At the rev-vdW-DF2 level, WN [P-6m2] (cell parameters taken from TaN) shows a near-Fermi-level density of states (DOS, window half-width ≈ 0.2 eV) of 0.542 states/eV per atom and an average band velocity magnitude at EF of 6.648 10⁵ m/s.
According to WC, orthorhombic PtSi [Pnma] (uniaxial strain ∥ [100]: +1.5%) has a near-Fermi-level density of states (DOS, window half-width ≈ 0.2 eV) of 0.237 states/eV per atom.
At the DFT (PBEsol) level, Cu shows a near-Fermi-level density of states (DOS, window half-width ≈ 0.2 eV) of 0.296 states/eV per atom, an average band velocity magnitude at EF of 10.99 10⁵ m/s, a VRH shear modulus G of 58.83 GPa, a Young's modulus E in the Hill approximation of 157.8 GPa, a C11 of 205.6 GPa and a C12 of 145.6 GPa. Measurements on it find a shear modulus of 48 GPa (polycrystal, 293 K), a Young's modulus of 117 GPa (bulk material), a C11 of 176.2 GPa (single crystal, extrapolated to 0 K) and a C12 of 123 GPa (fcc, single crystal, 298 K).
At the AM05 level, NiAs-type CoAs shows a near-Fermi-level density of states (DOS, window half-width ≈ 0.2 eV) of 0.665 states/eV per atom and an average band velocity magnitude at EF of 4.595 10⁵ m/s.